Calculated properties

1. the reaction Mo((CH3)3CN)2(N(CH3)2)2* → Mo((CH3)3CN)2(CH3NCH2)(N(CH3)2)* + H* on Mo(110) precovered with 14.3 Zn per nm², 1.75 nm² cell: optB88-vdW//rev-vdW-DF2 (remark: the same calculation in rev-vdW-DF2 missed its lab check on clean surfaces' barriers; it binds differently on the clean surface) difference in gas-referenced transition-state energy between the covered and clean surfaces (covered − clean) 4.29 eV
2. IrF6* + B* → IrF5* + BF* on Ir(211) (3.7 B/nm² precoverage), surface cell area 1.09 nm²: RPBE//rev-vdW-DF2 (remark: the barrier may be too high, as the path starts above the reactants' lowest state; the clean surface's value is doubtful; it binds differently on the clean surface) difference in gas-referenced transition-state energy between the covered and clean surfaces (covered − clean) -0.44 eV
3. reaction Ru(EtCp)(dmpd)* + O* → Ru(cyclo[C(CH2CH3)CCHCHCH])(dmpd)* + OH* on Ru(10-15) precovered with 5.9 O per nm², 1.69 nm² cell, dmpd: 2,4-dimethylpentadienyl: RPBE//rev-vdW-DF2 (remark: the barrier may be far too high, as the path may not begin at the reactant's lowest pose; the layer rearranges into a higher form than its reference, and a lower one may exist; the search may have missed a lower arrangement of the layer; the clean surface was searched harder than the layer; the clean surface's cell may differ in width; it binds differently on the clean surface) difference in gas-referenced transition-state energy between the covered and clean surfaces (covered − clean) 2.26 eV
4. RhH(CO)4* → Rh(CO)4* + H* on Rh(111) precovered with 9.9 H/nm², surface cell area 1.01 nm²: optB88-vdW//rev-vdW-DF2 (remark: the same calculation in rev-vdW-DF2 missed its lab check on clean surfaces' barriers; the clean surface's value is doubtful) difference in gas-referenced transition-state energy between the covered and clean surfaces (covered − clean) 0.26 eV